Simulation summary

Crystal  Symmetry  System  Functional  Result
indium mononitride  P6_3mc  B4 structure, fully relaxed (pure) shear in the (0001)[1-100] system  DFT (r2SCAN)  strain energy (at 36.8% shear strain) 256.8 meV/atom; strain energy (at 38.5% shear strain) 273.0 meV/atom
aluminum monophosphide  F-43m  (111)[1-10] shear loading, all other σij = 0  DFT (r2SCAN)  strain energy (at 21% shear strain) 109.0 meV/atom; strain energy (at 24.5% shear strain) 144.6 meV/atom; strain energy (at 28% shear strain) 183.3 meV/atom; strain energy (at 31.5% shear strain) 224.2 meV/atom; strain energy (at 35% shear strain) 266.3 meV/atom; strain energy (at 38.5% shear strain) 307.6 meV/atom
VSi2  P6222  C40 structure, in tension along [10-10], other stresses relaxed  DFT (r2SCAN)  strain energy (at 1% tensile strain) 1.5 meV/atom; strain energy (at 2.5% tensile strain) 8.6 meV/atom; strain energy (at 5% tensile strain) 31.6 meV/atom; strain energy (at 7.5% tensile strain) 65.4 meV/atom; strain energy (at 10% tensile strain) 107.1 meV/atom; strain energy (at 12.5% tensile strain) 154.0 meV/atom
aluminium arsenide  F-43m  (110)[1-10] shear loading, all other σij = 0  DFT (r2SCAN)  strain energy (at 21% shear strain) 90.5 meV/atom; strain energy (at 24.5% shear strain) 120.9 meV/atom; strain energy (at 28% shear strain) 154.9 meV/atom; strain energy (at 31.5% shear strain) 192.5 meV/atom; strain energy (at 35% shear strain) 233.5 meV/atom; strain energy (at 38.5% shear strain) 277.0 meV/atom
niobium trialuminide  I4/mmm  D0₂₂-type, [1-11] shear on (110), only the resolved shear stress nonzero  DFT (r2SCAN)  strain energy (at 21% shear strain) 193.9 meV/atom; strain energy (at 23.3% shear strain) 228.3 meV/atom; strain energy (at 24.5% shear strain) 247.2 meV/atom; strain energy (at 26.2% shear strain) 273.0 meV/atom; strain energy (at 28% shear strain) 296.1 meV/atom
NiSi2  Fm-3m  fluorite-type structure, in shear on (001) along [100], other stresses relaxed  DFT (r2SCAN)  strain energy (at 1.4% shear strain) 0.8 meV/atom; strain energy (at 3.5% shear strain) 4.8 meV/atom; strain energy (at 7% shear strain) 16.9 meV/atom; strain energy (at 10.5% shear strain) 35.1 meV/atom; strain energy (at 14% shear strain) 58.9 meV/atom; strain energy (at 17.5% shear strain) 88.0 meV/atom